DFT results

- initially bare Ni(111), after adsorbing 19.2 Cl per nm², removal of one surface atom as NiCl2(g), 0.62 nm² cell: r²SCAN+rVV10 (remark: not checked against measurements; a lower structure may exist; a rebuilt layer, which a real surface needn't reach; an upper bound; its electronic state is in doubt) E_rem, lowest value among the sites found, any ligands sourced from the surface 2.69 eV
- initially bare (110)-oriented InP after a surface uptake of 4.1 × 10¹⁴ HF/cm², removal of one surface atom as InF(g), 1.47 nm² cell: RPBE//r²SCAN+rVV10 (remark: not checked against measurements; a rebuilt layer, which a real surface needn't reach; an upper bound) E_rem, lowest value among the sites found, any ligands sourced from the surface 1.77 eV
- HF-dosed-and-adsorbed Si(100)(2×1)-H (one H atop each dimer atom, 5.1 HF taken up per nm²), removal of one surface atom as SiF2(g), 1.18 nm² cell: r²SCAN+rVV10 (remark: not checked against measurements; a rebuilt layer, which a real surface needn't reach; an upper bound) E_rem, lowest value among the sites found, any ligands sourced from the surface 2.25 eV
- initially bare Al(110), after adsorbing 13.3 Cl per nm², removal of one surface atom as AlCl3(g), 0.90 nm² cell: rev-vdW-DF2//r²SCAN+rVV10 (remark: not checked against measurements; a rebuilt layer, which a real surface needn't reach; an upper bound) E_rem, lowest value among the sites found, any ligands sourced from the surface 0.84 eV
- Mo(110) + 0.5 ML O (2×1, 3-fold hollow) + 21.5 F(ads) per nm², removal of one surface atom as MoF(g), 1.12 nm² cell: RPBE//r²SCAN+rVV10 (remark: not checked against measurements; a rebuilt layer, which a real surface needn't reach; an upper bound) E_rem, lowest value among the sites found, any ligands sourced from the surface 4.21 eV
- rearranged hydroxylated h-La2O3(0001) (OH-terminated) + 3.3 adsorbed HF/nm², removal of one surface atom as LaF3(g), 1.20 nm² cell: rev-vdW-DF2//r²SCAN+rVV10 (remark: not checked against measurements; a rebuilt layer, which a real surface needn't reach; an upper bound) E_rem, lowest value among the sites found, any ligands sourced from the surface 5.76 eV
- initially bare α-quartz SiO2(0001), closed by siloxane bridges, after replacing 2.8 O per nm² by 2 Cl each, removal of one surface atom as SiCl4(g), 1.44 nm² cell: rev-vdW-DF2//r²SCAN+rVV10 (remark: not checked against measurements; a rebuilt layer, which a real surface needn't reach; an upper bound) E_rem, lowest value among the sites found, any ligands sourced from the surface 0.58 eV
- originally adsorbate-free Ge(100) with buckled dimer rows in p(2×2) order, with 1.6 O nm⁻² added by adsorption, removal of one surface atom as Ge(g), 1.28 nm² cell: RPBE//r²SCAN+rVV10 (remark: not checked against measurements; a rebuilt layer, which a real surface needn't reach; an upper bound) E_rem, lowest value among the sites found, any ligands sourced from the surface 4.16 eV
- restructured a-Ta2O5 with OH groups after adsorption of 4.7 HF molecules per nm², removal of one surface atom as H2O(g), 1.27 nm² cell: rev-vdW-DF2//r²SCAN+rVV10 (remark: not checked against measurements; a rebuilt layer, which a real surface needn't reach; an upper bound; one patch of a glass that a learned potential made) E_rem, lowest value among the sites found, any ligands sourced from the surface 0.87 eV
- clean Rh(100) surface after uptake of 10.5 O atoms/nm², removal of one surface atom as RhO2(g), 1.15 nm² cell: r²SCAN+rVV10 (remark: not checked against measurements; a rebuilt layer, which a real surface needn't reach; an upper bound; r2SCAN+rVV10's magnetism here may be an artefact) E_rem, lowest value among the sites found, any ligands sourced from the surface 6.47 eV
- rearranged form of bare monoclinic HfO2(001), after replacing 8.5 O per nm² by 2 F each, removal of one surface atom as HfF4(g), 1.05 nm² cell: HSE06//r²SCAN+rVV10 (remark: not checked against measurements; a rebuilt layer, which a real surface needn't reach; an upper bound) E_rem, lowest value among the sites found, any ligands sourced from the surface 2.20 eV
- clean RuAl(110) surface after uptake of 23.9 H atoms/nm², removal of one surface atom as RuH2(g), 1.00 nm² cell: r²SCAN+rVV10 (remark: not checked against measurements; an upper bound; r2SCAN+rVV10's magnetism here may be an artefact) E_rem, lowest value among the sites found, any ligands sourced from the surface 6.37 eV
- rearranged form of bare β-Ga2O3(010), after adsorbing 10.2 HBr per nm², removal of one surface atom as H2O(g), 1.37 nm² cell: r²SCAN+rVV10 (remark: not checked against measurements; a rebuilt layer, which a real surface needn't reach; an upper bound) E_rem, lowest value among the sites found, any ligands sourced from the surface 1.60 eV
- clean NiAl(110) surface after uptake of 4.3 H atoms/nm², removal of one surface atom as AlH3(g), 0.92 nm² cell: RPBE//r²SCAN+rVV10 (remark: not checked against measurements; an upper bound) E_rem, lowest value among the sites found, any ligands sourced from the surface 4.01 eV
- 2×1 dimer-reconstructed (100) face of Si0.5Ge0.5, with one H bonded to each dimer atom, once it has adsorbed 1.6 × 10¹⁴ O cm⁻², removal of one surface atom as GeO(g), 1.23 nm² cell: r²SCAN+rVV10 (remark: not checked against measurements; a rebuilt layer, which a real surface needn't reach; an upper bound; one random arrangement of the alloy) E_rem, lowest value among the sites found, any ligands sourced from the surface 5.27 eV
- 4H-SiC(0001), with one H on each top Si atom, after replacing 12.2 H per nm² by F, removal of one surface atom as CF4(g), 0.98 nm² cell: rev-vdW-DF2//r²SCAN+rVV10 (remark: not checked against measurements; a rebuilt layer, which a real surface needn't reach; an upper bound; on the hexagonally stacked one of this polytype's two terraces) E_rem, lowest value among the sites found, any ligands sourced from the surface 14.20 eV
- TiN(111), with a full layer of O in the places of the next N, after adsorbing 6.5 Cl per nm², removal of one surface atom as TiCl3(g), 0.93 nm² cell: r²SCAN+rVV10 (remark: not checked against measurements; a rebuilt layer, which a real surface needn't reach; an upper bound) E_rem, lowest value among the sites found, any ligands sourced from the surface 2.59 eV
- fluorinated rutile SnO2(110) surface (4.7 terminal and 4.7 bridging F per nm²) after adsorption of 6.2 HF per nm², removal of one surface atom as H2O(g), 1.29 nm² cell: RPBE//r²SCAN+rVV10 (remark: not checked against measurements; a rebuilt layer, which a real surface needn't reach; an upper bound; sensitive to the slab's thickness) E_rem, lowest value among the sites found, any ligands sourced from the surface 1.07 eV
- initially bare (10-10)-oriented GaN after a surface uptake of 4.1 × 10¹⁴ HF/cm², removal of one surface atom as GaF3(g), 0.99 nm² cell: HSE06//r²SCAN+rVV10 (remark: not checked against measurements; an upper bound) E_rem, lowest value among the sites found, any ligands sourced from the surface 6.38 eV
- clean Cu(110) surface after uptake of 11.2 H atoms/nm², removal of one surface atom as CuH(g), 0.72 nm² cell: RPBE//r²SCAN+rVV10 (remark: not checked against measurements; an upper bound) E_rem, lowest value among the sites found, any ligands sourced from the surface 2.74 eV
- clean Ir(111) surface after uptake of 15.7 Cl atoms/nm², removal of one surface atom as IrCl2(g), 0.76 nm² cell: r²SCAN+rVV10 (remark: not checked against measurements; a rebuilt layer, which a real surface needn't reach; an upper bound) E_rem, lowest value among the sites found, any ligands sourced from the surface 3.32 eV
- NiSi(010) (Pnma, b < a and b < c) with 7.1 Br atoms per nm² adsorbed on the clean surface, removal of one surface atom as Ni(g), 1.13 nm² cell: rev-vdW-DF2//r²SCAN+rVV10 (remark: not checked against measurements; a rebuilt layer, which a real surface needn't reach; an upper bound; the starting surface has a lower form) E_rem, lowest value among the sites found, any ligands sourced from the surface 5.64 eV
- initially bare Ag(111), after adsorbing 6.9 I per nm², removal of one surface atom as Ag(g), 0.86 nm² cell: RPBE//r²SCAN+rVV10 (remark: not checked against measurements; a rebuilt layer, which a real surface needn't reach; an upper bound) E_rem, lowest value among the sites found, any ligands sourced from the surface 2.52 eV
- clean W(110) surface after uptake of 1.2 H atoms/nm², removal of one surface atom as W(g), 0.85 nm² cell: rev-vdW-DF2//r²SCAN+rVV10 (remark: not checked against measurements; an upper bound) E_rem, lowest value among the sites found, any ligands sourced from the surface 10.39 eV
- Ru(0001), with a quarter layer of O in hcp hollows (2×2), removal of one surface atom as Ru(g), 1.01 nm² cell: RPBE//r²SCAN+rVV10 (remark: not checked against measurements; an upper bound) E_rem, lowest value among the sites found, any ligands sourced from the surface 6.69 eV
- initially bare CoSi2(111), ending in a Si-Co-Si trilayer, after adsorbing 3.6 F per nm², removal of one surface atom as CoF3(g), 1.10 nm² cell: rev-vdW-DF2//r²SCAN+rVV10 (remark: not checked against measurements; an upper bound) E_rem, lowest value among the sites found, any ligands sourced from the surface 7.34 eV
- initially clean rutile TiO2(110) with 7.8 adsorbed HF molecules per nm², removal of one surface atom as TiF4(g), 1.15 nm² cell: RPBE//r²SCAN+rVV10 (remark: not checked against measurements; a rebuilt layer, which a real surface needn't reach; an upper bound; sensitive to the slab's thickness) E_rem, lowest value among the sites found, any ligands sourced from the surface -0.50 eV
- F-substituted α-Al2O3(0001) (initially bare, 5.1 O replaced per nm², 2 F per replaced O), removal of one surface atom as AlF3(g), 1.37 nm² cell: r²SCAN+rVV10 (remark: not checked against measurements; an upper bound) E_rem, lowest value among the sites found, any ligands sourced from the surface 4.21 eV
- clean GaAs(110) surface after uptake of 11.8 Cl atoms/nm², removal of one surface atom as GaCl3(g), 1.35 nm² cell: rev-vdW-DF2//r²SCAN+rVV10 (remark: not checked against measurements; a rebuilt layer, which a real surface needn't reach; an upper bound) E_rem, lowest value among the sites found, any ligands sourced from the surface 0.59 eV
- initially bare amorphous InGaZnO4, after adsorbing 6.0 HCl per nm², removal of one surface atom as H2O(g), 1.16 nm² cell: RPBE//r²SCAN+rVV10 (remark: not checked against measurements; a rebuilt layer, which a real surface needn't reach; an upper bound; one patch of a glass that a learned potential made) E_rem, lowest value among the sites found, any ligands sourced from the surface 0.30 eV
- AlN(10-10), with one OH on each top Al and one H on each top N, after adsorbing 1.1 HF per nm², removal of one surface atom as NH3(g), 0.93 nm² cell: RPBE//r²SCAN+rVV10 (remark: not checked against measurements; a rebuilt layer, which a real surface needn't reach; an upper bound; the starting surface has a lower form) E_rem, lowest value among the sites found, any ligands sourced from the surface 0.20 eV
- fluorinated bixbyite In2O3(111) with 3.4 bridging F per nm², after 1.1 O per nm² were each swapped for 2 F, removal of one surface atom as InF3(g), 1.78 nm² cell: HSE06//r²SCAN+rVV10 (remark: not checked against measurements; an upper bound) E_rem, lowest value among the sites found, any ligands sourced from the surface 4.72 eV